Simulation summary

With MACE-MPA-0 (machine-learned potential), we obtain for Ti4MnIr [P4/mmm] a mean atomic volume of 14.9 A^3/atom.
Calculations on Li_Hg (site 3 of 3) in Cd2Hg3Zn2Te7 [P1] (1 in 6) with DFT-r2SCAN yield a cell length a of 4.477 Å, a b-axis length of 10.25 Å, a unit-cell edge length c of 11.12 Å, a ⟨d_NN⟩ (dopant site, 4-fold coordination) of 2.726 Å and an atomic volume change ΔΩ/Ω_0 of -1.491 %.
With DFT-HSE06, we obtain for RbTbS2 [R-3m] a largest on-site spin moment of 5.900 Bohr magnetons.
Calculations on CrB-type yttrium monosilicide with v2-sregTM yield an average DOS within approximately ±0.4 eV of the Fermi level of 0.527 states/eV per atom.
Calculations on neutral V_Te (site 1 of 8) in Cd7ZnTe8 [P3m1] (48-atom cell) with DFT-HSE06 yield a mean radial shift ⟨Δr⟩ of the defect's first neighbours (negative if inward) of -0.501 Å and a maximum host-atom displacement of 0.986 Å.
With DFT-PBEsol, we obtain for I substituting for S in stannite Cu2CdSnS4 [I-42m] (1 in 16) (remark: doubtful: it includes the strain energy of another functional's geometry) a substitution energy of 0.97 eV.
With DFT-r2SCAN, we obtain for Te_Sb in Ca3NSb [P63/mmc] (1 in 6) a substitution energy of 0.20 eV.
Calculations on the (100) surface of ZrTaSi [P4/nmm] (9.5 Å film) with DFT (LDA) yield an average DOS within approximately ±0.2 eV of the Fermi level of 0.874 states/eV per atom.